First-principles data

LC-ωPBE-D3(BJ)/SMD//B3LYP-D4 gives Si-Si bond oxidation by H2O2 in water (silicon cluster model SiH2(OH)-SiH(SiH3)2) (3 more waters included explicitly, 1 mol dm⁻³ etchant, oxidation proceeds stepwise) (remark: this method missed its lab check) a Gibbs energy of the reactant complex relative to the separated reactants (25 °C) of 26.2 kJ/mol, a Gibbs energy of the first intermediate relative to the separated reactants (adduct, 25 °C) of 73.8 kJ/mol, a Gibbs energy of the second transition state relative to the separated reactants (2 H transfers, 25 °C) of 72.8 kJ/mol, a Gibbs energy of the second intermediate relative to the separated reactants (adduct, 25 °C) of 42.9 kJ/mol, a Gibbs energy of the third transition state relative to the separated reactants (Si-O forms, Si-Si breaks, O-O breaks and H transfer, 25 °C) of 113.2 kJ/mol and a Gibbs energy of the product complex relative to the separated reactants (25 °C) of -484.8 kJ/mol.
r2SCAN-D4/SMD//B3LYP-D4 gives the H3PO4-aided breaking of the Si-Si bond by H2O under aqueous conditions in silicon modeled as the cluster Si(OH)3-SiH3 (associative attack at 1 molar etchant, with 3 more water molecules included explicitly) (remark: this method missed its lab check) a Gibbs energy of the reactant complex relative to the separated reactants (25 °C) of 15.5 kJ/mol, a Gibbs energy of the intermediate relative to the separated reactants (adduct, 25 °C) of 69.5 kJ/mol, a Gibbs energy of the second transition state relative to the separated reactants (Si-Si breaks and 3 H transfers, 25 °C) of 95.1 kJ/mol and a Gibbs energy of the product complex relative to the separated reactants (25 °C) of -84.2 kJ/mol.
ωB97M-V/C-PCM//B3LYP-D4 gives hydrolysis of the Si–Ge bond in the SiGe cluster model SiH2(OH)-Ge(SiH3)3 by H2O in aqueous solution (associative reaction in pure water with 3 more waters included explicitly) (remark: this method missed its lab check) a Gibbs energy of the reactant complex relative to the separated reactants (25 °C) of 18.0 kJ/mol, a Gibbs energy of the first intermediate relative to the separated reactants (adduct, 25 °C) of 48.3 kJ/mol, a Gibbs energy of the second transition state relative to the separated reactants (Si-Ge breaks and H transfer, 25 °C) of 61.1 kJ/mol, a Gibbs energy of the second intermediate relative to the separated reactants (with the bond broken and a new group on the center, 25 °C) of 47.9 kJ/mol, a Gibbs energy of the third transition state relative to the separated reactants (H transfer, 25 °C) of 44.9 kJ/mol and a Gibbs energy of the product complex relative to the separated reactants (25 °C) of -55.6 kJ/mol.
ωB97M-V/SMD//B3LYP-D4 gives Si–C bond scission in Si(NH2)3-CH2SiH3, a molecular model of SiCN, via acidic hydrolysis with H3O⁺ in water (associative attack at 1 molar etchant, with 3 more water molecules included explicitly) (remark: this method missed its lab check) a Gibbs energy of the reactant complex relative to the separated reactants (25 °C) of -26.4 kJ/mol, a Gibbs energy of the first transition state relative to the separated reactants (Si-O forms and 2 H transfers, 25 °C) of 28.8 kJ/mol, a Gibbs energy of the first intermediate relative to the separated reactants (adduct, 25 °C) of -83.9 kJ/mol, a Gibbs energy of the second transition state relative to the separated reactants (Si-O forms and 2 H transfers, 25 °C) of -3.4 kJ/mol, a Gibbs energy of the second intermediate relative to the separated reactants (adduct, 25 °C) of -89.2 kJ/mol and a Gibbs energy of the third transition state relative to the separated reactants (Si-C breaks and H transfer, 25 °C) of 53.4 kJ/mol.
r2SCAN-D4/SMD//B3LYP-D4 predicts that the splitting of the Si–F bond in Si(SiH3)3–F (a cluster mimicking Si after halogen-based etching) on reaction with H3PO4 under aqueous conditions (associative attack at 1 molar etchant, with 3 more water molecules included explicitly) (remark: this method missed its lab check) has a Gibbs energy of the reactant complex relative to the separated reactants (25 °C) of 25.9 kJ/mol, a Gibbs energy of the intermediate relative to the separated reactants (adduct, 25 °C) of 50.8 kJ/mol, a Gibbs energy of the second transition state relative to the separated reactants (Si-F breaks and H transfer, 25 °C) of 64.2 kJ/mol and a Gibbs energy of the product complex relative to the separated reactants (25 °C) of 19.3 kJ/mol.
r2SCAN-D4/SMD//B3LYP-D4 gives the aqueous oxidation of the Si-C bond of Si(OH)3-CH2SiH3 (a cluster model of SiC or SiCO) by H2O2 with F⁻ (3 extra waters included explicitly, relative to the preassociated etchant at 1 M, multistep oxidation path) (remark: this method missed its lab check) a Gibbs energy of the reactant complex relative to the separated reactants (25 °C) of -4.7 kJ/mol, a Gibbs energy of the intermediate relative to the separated reactants (adduct, 25 °C) of 62.3 kJ/mol, a Gibbs energy of the second transition state relative to the separated reactants (C-O forms, Si-C breaks, O-O breaks and H transfer, 25 °C) of 101.9 kJ/mol and a Gibbs energy of the product complex relative to the separated reactants (25 °C) of -307.7 kJ/mol.
r2SCAN-D4/SMD//B3LYP-D4 predicts that Ga-P cleavage by aqueous acetic acid in a Ga(OH)2(H2O)-PH2 cluster representing GaP (with 3 extra explicit water molecules and 1 M etchant, route where the new group first attaches to the metal) (remark: this method missed its lab check; includes the metal's uptake of water; the metal may hold too few waters) has a Gibbs energy of the reactant complex relative to the separated reactants (25 °C) of -21.8 kJ/mol, a Gibbs energy of the first transition state relative to the separated reactants (Ga-O forms, 25 °C) of 15.7 kJ/mol, a Gibbs energy of the first intermediate relative to the separated reactants (with the bond whole and a new group other than water on the metal, 25 °C) of -29.1 kJ/mol, a Gibbs energy of the second transition state relative to the separated reactants (H transfer, 25 °C) of 27.4 kJ/mol, a Gibbs energy of the second intermediate relative to the separated reactants (with the bond whole and a new group other than water on the metal, 25 °C) of -12.9 kJ/mol and a Gibbs energy of the product complex relative to the separated reactants (25 °C) of -28.6 kJ/mol.
LC-ωPBE-D3(BJ)/SMD//B3LYP-D4 predicts that the aqueous cleavage of the Si-O bond of Si(CH3)3-OSi(OH)3 (a cluster model of a silylated oxide or low-k film) by water (helped by HF) (extra explicit H2O: 3, etchant: 1 mol/L, pathway: direct, no adduct) (remark: this method missed its lab check) has a Gibbs energy of the reactant complex relative to the separated reactants (25 °C) of 24.2 kJ/mol, a Gibbs energy of the transition state relative to the separated reactants (Si-O forms, Si-O breaks and H transfer, 25 °C) of 108.1 kJ/mol and a Gibbs energy of the product complex relative to the separated reactants (25 °C) of 42.7 kJ/mol.
r2SCAN-D4/SMD//B3LYP-D4 predicts that nucleophilic attack by F⁻(aq) on the SiON model cluster Si(OSiH3)2(OH)-NHSiH3 with rupture of the Si–N bond (associative attack at 1 molar etchant, with 3 more water molecules included explicitly) (remark: this method missed its lab check) has a Gibbs energy of the reactant complex relative to the separated reactants (25 °C) of 14.9 kJ/mol, a Gibbs energy of the first transition state relative to the separated reactants (Si-F forms, 25 °C) of 31.9 kJ/mol, a Gibbs energy of the first intermediate relative to the separated reactants (adduct, 25 °C) of 20.5 kJ/mol, a Gibbs energy of the second transition state relative to the separated reactants (H transfer, 25 °C) of 50.1 kJ/mol, a Gibbs energy of the second intermediate relative to the separated reactants (adduct, 25 °C) of 46.0 kJ/mol and a Gibbs energy of the third transition state relative to the separated reactants (H transfer, 25 °C) of 45.2 kJ/mol.
ωB97M-V/C-PCM//B3LYP-D4 gives the aqueous cleavage of the Si-Cl bond of Si(SiH3)3-Cl (a cluster model of silicon after a halogen's etch) by HF2⁻ (3 further explicit waters, etchant at 1 mol/L, direct path with no adduct) (remark: this method missed its lab check) a Gibbs energy of the reactant complex relative to the separated reactants (25 °C) of 24.1 kJ/mol and a Gibbs energy of the product complex relative to the separated reactants (25 °C) of -30.3 kJ/mol.
ωB97M-V/SMD//B3LYP-D4 predicts that H2O2-mediated Ga–O bond scission in the Ga2O3 model cluster Ga(OH)F(H2O)-OGa(OH)2(H2O) in water without cleavage of the etchant's O–O bond (with 3 extra explicit water molecules and 1 M etchant, route where the new group first attaches to the metal) (remark: this method missed its lab check; includes the metal's uptake of water; the metal may hold too few waters; forms with a further bridge, which can be much lower, were left out) has a Gibbs energy of the reactant complex relative to the separated reactants (25 °C) of -6.2 kJ/mol, a Gibbs energy of the first transition state relative to the separated reactants (Ga-O forms, 25 °C) of 14.1 kJ/mol, a Gibbs energy of the intermediate relative to the separated reactants (with the bond whole and a new group other than water on the metal, 25 °C) of 2.1 kJ/mol, a Gibbs energy of the second transition state relative to the separated reactants (Ga-O breaks, 25 °C) of 41.8 kJ/mol and a Gibbs energy of the product complex relative to the separated reactants (25 °C) of 15.6 kJ/mol.
ωB97M-V/SMD//B3LYP-D4 gives Si-Ge bond oxidation in an aqueous medium with H2O2 as the oxidizing agent (SiGe represented by a Si(GeH3)2(OH)-GeH3 cluster) (3 more waters included explicitly, 1 mol dm⁻³ etchant, oxidation proceeds stepwise) (remark: this method missed its lab check) a Gibbs energy of the reactant complex relative to the separated reactants (25 °C) of 20.8 kJ/mol, a Gibbs energy of the first intermediate relative to the separated reactants (adduct, 25 °C) of 80.2 kJ/mol, a Gibbs energy of the second transition state relative to the separated reactants (H transfer, 25 °C) of 84.0 kJ/mol, a Gibbs energy of the second intermediate relative to the separated reactants (adduct, 25 °C) of 70.3 kJ/mol, a Gibbs energy of the third transition state relative to the separated reactants (Ge-O forms, Si-Ge breaks, O-O breaks and 3 H transfers, 25 °C) of 91.2 kJ/mol and a Gibbs energy of the product complex relative to the separated reactants (25 °C) of -428.9 kJ/mol.
r2SCAN-D4/SMD//B3LYP-D4 gives the acid attack by aqueous H3O⁺ on PH(O)(OCH2CH3)-OCH2CH3 that hydrolyzes its P-O bond (associative attack at 1 molar etchant, with 3 more water molecules included explicitly) (remark: this method missed its lab check; probably too high, as the hydronium must stay beside the bond) a Gibbs energy of the reactant complex relative to the separated reactants (25 °C) of 14.3 kJ/mol, a Gibbs energy of the first transition state relative to the separated reactants (P-O forms, 25 °C) of 121.2 kJ/mol, a Gibbs energy of the first intermediate relative to the separated reactants (adduct, 25 °C) of 95.9 kJ/mol, a Gibbs energy of the second transition state relative to the separated reactants (H transfer, 25 °C) of 94.8 kJ/mol and a Gibbs energy of the second intermediate relative to the separated reactants (adduct, 25 °C) of 96.6 kJ/mol.
ωB97M-V/SMD//B3LYP-D4 predicts that the H3O⁺-assisted cleavage of the Si–N bond of SiH(OH)2-NHSiH3 (a Si3N4 model cluster) by HF in water (1 M pre-complexed etchant, +3 explicit H2O, associative route) (remark: this method missed its lab check) has a Gibbs energy of the reactant complex relative to the separated reactants (25 °C) of 20.5 kJ/mol, a Gibbs energy of the first transition state relative to the separated reactants (Si-F forms and H transfer, 25 °C) of 24.5 kJ/mol, a Gibbs energy of the intermediate relative to the separated reactants (adduct, 25 °C) of -29.1 kJ/mol, a Gibbs energy of the second transition state relative to the separated reactants (Si-N breaks, 25 °C) of -21.2 kJ/mol and a Gibbs energy of the product complex relative to the separated reactants (25 °C) of -67.0 kJ/mol.
PBE0-D3(BJ)/SMD//B3LYP-D4 gives the aqueous cleavage of the Si-N bond of SiH2(NH2)-NHSiH3 (a cluster model of hydrogen-rich nitride or polysilazane) by HF (3 further explicit waters, etchant at 1 mol/L, associative path) (remark: this method missed its lab check) a Gibbs energy of the reactant complex relative to the separated reactants (25 °C) of 5.8 kJ/mol, a Gibbs energy of the first transition state relative to the separated reactants (Si-F forms, 25 °C) of 19.0 kJ/mol, a Gibbs energy of the first intermediate relative to the separated reactants (adduct, 25 °C) of -39.4 kJ/mol, a Gibbs energy of the second transition state relative to the separated reactants (Si-O forms and 2 H transfers, 25 °C) of 16.6 kJ/mol, a Gibbs energy of the second intermediate relative to the separated reactants (adduct, 25 °C) of -40.3 kJ/mol and a Gibbs energy of the product complex relative to the separated reactants (25 °C) of -67.3 kJ/mol.
DLPNO-CCSD(T)/CBS//B3LYP-D4 plus ωB97M-V/SMD solvation gives water attack on SiH(SiH3)2-H (a cluster analogue of silicon) with Si–H bond rupture in aqueous media (pure water, 2 explicit water molecules added, direct reaction, no adduct formed) (remark: this method missed its lab check) a Gibbs energy of the reactant complex relative to the separated reactants (25 °C) of 28.7 kJ/mol, a Gibbs energy of the transition state relative to the separated reactants (Si-O forms, Si-H breaks and 3 H transfers, 25 °C) of 159.7 kJ/mol and a Gibbs energy of the product complex relative to the separated reactants (25 °C) of -22.7 kJ/mol.
ωB97M-V/SMD//B3LYP-D4 predicts that Si-Si bond oxidation by H2O2 in water (silicon cluster model SiH(SiH3)(OH)-SiH3) (3 additional explicit water molecules, 1 M etchant, single-step oxidation) (remark: this method missed its lab check) has a Gibbs energy of the reactant complex relative to the separated reactants (25 °C) of 23.3 kJ/mol, a Gibbs energy of the transition state relative to the separated reactants (2 Si-O bonds form, Si-Si breaks, O-O breaks and 2 H transfers, 25 °C) of 107.2 kJ/mol and a Gibbs energy of the product complex relative to the separated reactants (25 °C) of -511.6 kJ/mol.
LC-ωPBE-D3(BJ)/SMD//B3LYP-D4 predicts that the cleavage of the B–O bond of [B(OH)F2-OSiH3]⁻ (a cluster model for borosilicate glass) by OH⁻ in water (3 extra explicit H2O, [etchant] = 1 M, dissociative mechanism) (remark: this method missed its lab check; continuum solvation is poor at so high a charge) has a Gibbs energy of the reactant complex relative to the separated reactants (25 °C) of 37.1 kJ/mol, a Gibbs energy of the first transition state relative to the separated reactants (B-O breaks, 25 °C) of 103.0 kJ/mol, a Gibbs energy of the intermediate relative to the separated reactants (with the bond broken and nothing in its place, 25 °C) of 82.0 kJ/mol, a Gibbs energy of the second transition state relative to the separated reactants (B-O forms and H transfer, 25 °C) of 103.7 kJ/mol and a Gibbs energy of the product complex relative to the separated reactants (25 °C) of 18.5 kJ/mol.
PBE0-D3(BJ)/SMD//B3LYP-D4 gives the aqueous cleavage of the Si-Si bond of SiH2-SiH2 in the ring SiH2(SiH2)3 (a cluster model of amorphous silicon) by HF2⁻ (3 further explicit waters, etchant at 1 mol/L, associative path) (remark: this method missed its lab check) a Gibbs energy of the reactant complex relative to the separated reactants (25 °C) of 28.9 kJ/mol, a Gibbs energy of the first transition state relative to the separated reactants (Si-F forms, 25 °C) of 58.6 kJ/mol, a Gibbs energy of the first intermediate relative to the separated reactants (adduct, 25 °C) of 49.7 kJ/mol, a Gibbs energy of the second transition state relative to the separated reactants (Si-Si breaks, 25 °C) of 61.1 kJ/mol, a Gibbs energy of the second intermediate relative to the separated reactants (with the bond broken and a new group on the center, 25 °C) of 46.3 kJ/mol and a Gibbs energy of the product complex relative to the separated reactants (25 °C) of -86.2 kJ/mol.
PBE0-D3(BJ)/SMD//B3LYP-D4 gives the aqueous cleavage of the Si-O bond of Si(OH)2-O in the ring Si(OH)2O(SiH2O)3 (a cluster model of SiO2) by OH⁻ (associative attack at 1 molar etchant, with 3 more water molecules included explicitly) (remark: this method missed its lab check) a Gibbs energy of the reactant complex relative to the separated reactants (25 °C) of -23.6 kJ/mol, a Gibbs energy of the first transition state relative to the separated reactants (Si-O forms and H transfer, 25 °C) of 47.9 kJ/mol, a Gibbs energy of the intermediate relative to the separated reactants (adduct, 25 °C) of 13.5 kJ/mol, a Gibbs energy of the second transition state relative to the separated reactants (Si-O breaks, 25 °C) of 31.3 kJ/mol and a Gibbs energy of the product complex relative to the separated reactants (25 °C) of -17.4 kJ/mol.
r2SCAN-D4/SMD//B3LYP-D4 gives the aqueous cleavage of the Ge-H bond of GeH(GeH3)2-H (a cluster model of germanium) by HF2⁻ with NH4⁺ (extra explicit H2O: 3, etchant: 1 mol/L, preassociated, pathway: direct, no adduct) (remark: this method missed its lab check) a Gibbs energy of the reactant complex relative to the separated reactants (25 °C) of 24.1 kJ/mol, a Gibbs energy of the transition state relative to the separated reactants (2 Ge-F bonds form, Ge-H breaks and H transfer, 25 °C) of 120.2 kJ/mol and a Gibbs energy of the product complex relative to the separated reactants (25 °C) of 23.7 kJ/mol.
r2SCAN-D4/SMD//B3LYP-D4 gives the aqueous oxidation of the Ge-Si bond of Ge(OSiH3)(SiH3)2-SiH3 (a cluster model of SiGe under its native oxide) by HO2⁻ (3 further explicit waters, etchant at 1 mol/L, multistep oxidation) (remark: this method missed its lab check) a Gibbs energy of the reactant complex relative to the separated reactants (25 °C) of 16.7 kJ/mol, a Gibbs energy of the first intermediate relative to the separated reactants (adduct, 25 °C) of 2.2 kJ/mol, a Gibbs energy of the second transition state relative to the separated reactants (Si-O forms and Ge-O breaks, 25 °C) of 19.0 kJ/mol, a Gibbs energy of the second intermediate relative to the separated reactants (with the bond whole, 25 °C) of -0.2 kJ/mol, a Gibbs energy of the third transition state relative to the separated reactants (Ge-O forms, Ge-Si breaks, O-O breaks and H transfer, 25 °C) of -1.2 kJ/mol and a Gibbs energy of the product complex relative to the separated reactants (25 °C) of -433.5 kJ/mol.
ωB97M-V/C-PCM//B3LYP-D4 predicts that the aqueous cleavage of the Ge-O bond of Ge(OH)2F-OSiH3 (a cluster model of SiGe's oxide) by HCl (3 further explicit waters, etchant at 1 mol/L, its parts already together, associative path) (remark: this method missed its lab check) has a Gibbs energy of the reactant complex relative to the separated reactants (25 °C) of 24.7 kJ/mol, a Gibbs energy of the first transition state relative to the separated reactants (Ge-Cl forms, 25 °C) of 21.6 kJ/mol, a Gibbs energy of the first intermediate relative to the separated reactants (adduct, 25 °C) of 6.1 kJ/mol, a Gibbs energy of the second intermediate relative to the separated reactants (adduct, 25 °C) of 11.9 kJ/mol, a Gibbs energy of the third transition state relative to the separated reactants (Ge-O breaks, 25 °C) of 23.4 kJ/mol and a Gibbs energy of the product complex relative to the separated reactants (25 °C) of 16.3 kJ/mol.
PBE0-D3(BJ)/SMD//B3LYP-D4 gives the aqueous oxidation of the Si-Ge bond of Si(SiH3)2(OH)-GeH3 (a cluster model of SiGe) by HO2⁻ (3 further explicit waters, etchant at 1 mol/L, multistep oxidation) (remark: this method missed its lab check) a Gibbs energy of the reactant complex relative to the separated reactants (25 °C) of 23.9 kJ/mol, a Gibbs energy of the intermediate relative to the separated reactants (adduct, 25 °C) of 0.6 kJ/mol, a Gibbs energy of the second transition state relative to the separated reactants (Ge-O forms, Si-Ge breaks, O-O breaks and H transfer, 25 °C) of 11.9 kJ/mol and a Gibbs energy of the product complex relative to the separated reactants (25 °C) of -428.4 kJ/mol.
ωB97M-V/C-PCM//B3LYP-D4 gives the aqueous cleavage of the Ge-Si bond of GeH2(SiH3)-SiH3 (a cluster model of SiGe) by water (helped by NH3) (3 further explicit waters, etchant at 1 mol/L, direct path with no adduct) (remark: this method missed its lab check) a Gibbs energy of the reactant complex relative to the separated reactants (25 °C) of 36.7 kJ/mol, a Gibbs energy of the intermediate relative to the separated reactants (with the bond broken and a new group on the center, 25 °C) of 145.9 kJ/mol, a Gibbs energy of the second transition state relative to the separated reactants (H transfer, 25 °C) of 155.6 kJ/mol and a Gibbs energy of the product complex relative to the separated reactants (25 °C) of 41.0 kJ/mol.
PBE0-D3(BJ)/SMD//B3LYP-D4 gives Ge(OSiH3)2(SiH3)-SiH3 + HF2⁻(aq) (Ge–Si cleavage, cluster model of SiGe under native oxide) (associative attack at 1 molar etchant, with 3 more water molecules included explicitly) (remark: this method missed its lab check) a Gibbs energy of the reactant complex relative to the separated reactants (25 °C) of 32.1 kJ/mol, a Gibbs energy of the first intermediate relative to the separated reactants (adduct, 25 °C) of 36.1 kJ/mol, a Gibbs energy of the second intermediate relative to the separated reactants (with the bond broken and a new group on the center, 25 °C) of 137.0 kJ/mol and a Gibbs energy of the product complex relative to the separated reactants (25 °C) of -2.9 kJ/mol.
r2SCAN-D4/SMD//B3LYP-D4 gives the aqueous cleavage of the Si-N bond of SiF3-NHSiH3 (a cluster model of silicon nitride) by water (3 further explicit waters, in pure water, associative path) (remark: this method missed its lab check) a Gibbs energy of the reactant complex relative to the separated reactants (25 °C) of 15.4 kJ/mol, a Gibbs energy of the first transition state relative to the separated reactants (Si-O forms, 25 °C) of 23.8 kJ/mol, a Gibbs energy of the first intermediate relative to the separated reactants (adduct, 25 °C) of -3.3 kJ/mol, a Gibbs energy of the second intermediate relative to the separated reactants (adduct, 25 °C) of 2.5 kJ/mol, a Gibbs energy of the third transition state relative to the separated reactants (H transfer, 25 °C) of -0.5 kJ/mol and a Gibbs energy of the third intermediate relative to the separated reactants (adduct, 25 °C) of -22.7 kJ/mol.
PBE0-D3(BJ)/SMD//B3LYP-D4 gives the attack of HF2⁻ in water that breaks the Si-Si bond of Si(OSiH3)2(SiH3)-SiH3 (a model cluster for native-oxide-covered silicon) (associative attack at 1 molar etchant, with 3 more water molecules included explicitly) (remark: this method missed its lab check) a Gibbs energy of the reactant complex relative to the separated reactants (25 °C) of 33.2 kJ/mol, a Gibbs energy of the first transition state relative to the separated reactants (Si-F forms, 25 °C) of 47.2 kJ/mol, a Gibbs energy of the first intermediate relative to the separated reactants (adduct, 25 °C) of 45.9 kJ/mol, a Gibbs energy of the second transition state relative to the separated reactants (Si-Si breaks, 25 °C) of 66.9 kJ/mol, a Gibbs energy of the second intermediate relative to the separated reactants (with the bond broken and a new group on the center, 25 °C) of 53.8 kJ/mol and a Gibbs energy of the third transition state relative to the separated reactants (2 H transfers, 25 °C) of 66.6 kJ/mol.
r2SCAN-D4/SMD//B3LYP-D4 gives Ga–Sb bond scission in Ga(OH)2(H2O)-SbH2, a molecular model of GaSb, via acidic hydrolysis with H3O⁺ in water (extra explicit H2O: 3, etchant: 1 mol/L, reaction type: hydrolysis) (remark: this method missed its lab check; includes the metal's uptake of water; the metal may hold too few waters) a Gibbs energy of the reactant complex relative to the separated reactants (25 °C) of -19.5 kJ/mol, a Gibbs energy of the first transition state relative to the separated reactants (3 H transfers, 25 °C) of 68.6 kJ/mol, a Gibbs energy of the intermediate relative to the separated reactants (with the bond whole and no new group other than water on the metal, 25 °C) of 32.5 kJ/mol, a Gibbs energy of the second transition state relative to the separated reactants (Ga-O forms and Ga-Sb breaks, 25 °C) of 48.1 kJ/mol and a Gibbs energy of the product complex relative to the separated reactants (25 °C) of 9.2 kJ/mol.
r2SCAN-D4/SMD//B3LYP-D4 predicts that the aqueous cleavage of the Si-N bond of Si(NH2)2(OH)-NHSiH3 (a cluster model of silicon nitride) by HF with H3PO4 (3 further explicit waters, etchant at 1 mol/L, its parts already together, associative path) (remark: this method missed its lab check) has a Gibbs energy of the reactant complex relative to the separated reactants (25 °C) of -5.4 kJ/mol, a Gibbs energy of the first intermediate relative to the separated reactants (adduct, 25 °C) of -87.4 kJ/mol, a Gibbs energy of the second transition state relative to the separated reactants (Si-O forms, 25 °C) of -55.0 kJ/mol, a Gibbs energy of the second intermediate relative to the separated reactants (adduct, 25 °C) of -71.8 kJ/mol, a Gibbs energy of the third intermediate relative to the separated reactants (adduct, 25 °C) of -110.9 kJ/mol and a Gibbs energy of the fourth transition state relative to the separated reactants (Si-N breaks, 25 °C) of -88.3 kJ/mol.
ωB97M-V/C-PCM//B3LYP-D4 predicts that the aqueous oxidation of the Si-Si bond of SiH(GeH3)2-SiH3 (a cluster model of SiGe) by H2O2 (3 further explicit waters, etchant at 1 mol/L, one-step oxidation) (remark: this method missed its lab check) has a Gibbs energy of the reactant complex relative to the separated reactants (25 °C) of 47.0 kJ/mol, a Gibbs energy of the transition state relative to the separated reactants (2 Si-O bonds form, Si-Si breaks, O-O breaks and 4 H transfers, 25 °C) of 145.3 kJ/mol and a Gibbs energy of the product complex relative to the separated reactants (25 °C) of -445.0 kJ/mol.
ωB97M-V/SMD//B3LYP-D4 gives the cleavage of the Si–N bond of the silicon nitride cluster model Si(NH2)2(OH)-NHSiH3 by HF in aqueous solution (associative attack at 1 molar etchant, with 3 more water molecules included explicitly) (remark: this method missed its lab check) a Gibbs energy of the reactant complex relative to the separated reactants (25 °C) of -4.0 kJ/mol, a Gibbs energy of the first transition state relative to the separated reactants (Si-O forms, 25 °C) of 17.2 kJ/mol, a Gibbs energy of the first intermediate relative to the separated reactants (adduct, 25 °C) of -1.2 kJ/mol, a Gibbs energy of the second intermediate relative to the separated reactants (adduct, 25 °C) of -8.0 kJ/mol, a Gibbs energy of the third transition state relative to the separated reactants (3 H transfers, 25 °C) of 15.4 kJ/mol and a Gibbs energy of the third intermediate relative to the separated reactants (adduct, 25 °C) of -47.8 kJ/mol.